LaCo [P6_3/mmc], neutral La vacancy, 32-atom cell by DFT-PBEsol (remark: doubtful) -> M_tot per cell 7.337 Bohr magnetons
K3Ir2O6 [R-3], K-site Ba, 1 in 12 by DFT-PBEsol -> M_tot per cell 1 Bohr magnetons, maximum site-projected spin moment 0.259 Bohr magnetons
MgZnSSe [Pm], Se-site I (site 4 of 4), 1 in 8 by HLE16 -> M_tot per cell 1.001 Bohr magnetons, maximum site-projected spin moment 0.192 Bohr magnetons
In4Ga2As3Sb3 [P3m1], neutral Sb vacancy (site 2 of 3), 36-atom cell by DFT (LDA) (remark: doubtful) -> M_tot per cell 0.076 Bohr magnetons, maximum site-projected spin moment 0.004 Bohr magnetons
Sr2B2S5 [P1], Ag substituting for Sr (8-fold site), 1 in 8 by DFT-PBEsol -> M_tot per cell 1 Bohr magnetons, maximum site-projected spin moment 0.201 Bohr magnetons
B20 cobalt monosilicide, Si-site Ag, 6.25% Ag by r2SCAN+rVV10 (remark: doubtful: the moment doesn't fit the electron count, so bands are partly filled on this k-mesh) -> M_tot per cell 4.552 Bohr magnetons, maximum site-projected spin moment 0.601 Bohr magnetons
GaBP2 [Pmc2_1], neutral interstitial Ga, 32-atom cell by r2SCAN+D3(BJ)-ATM -> M_tot per cell 1 Bohr magnetons, maximum site-projected spin moment 0.096 Bohr magnetons
Ga3Al2BAs6 [P3m1], neutral F interstitial defect, 48-atom cell by DFT (LDA) (remark: doubtful) -> M_tot per cell 0.111 Bohr magnetons, maximum site-projected spin moment 0.059 Bohr magnetons
antimony sulfide bromide (SbSBr) [Pnma], neutral S antisite on the Sb site, 24-atom cell by rVV10 -> M_tot per cell 1 Bohr magnetons, maximum site-projected spin moment 0.248 Bohr magnetons
NaNiSO4F [C2/c], Na-site Li, 1 in 4 by HLE16 (remark: not the ground state) -> M_tot per cell 8.001 Bohr magnetons, maximum site-projected spin moment 1.605 Bohr magnetons
CsClF2 [C2/m], neutral F vacancy, 32-atom cell by DFT (LDA) -> M_tot per cell 1 Bohr magnetons, maximum site-projected spin moment 0.610 Bohr magnetons
Sr3NBi [Pm-3m], Si substituting for N, 1 in 7 by r2SCAN+rVV10 (remark: doubtful) -> M_tot per cell 0.185 Bohr magnetons, maximum site-projected spin moment 0.067 Bohr magnetons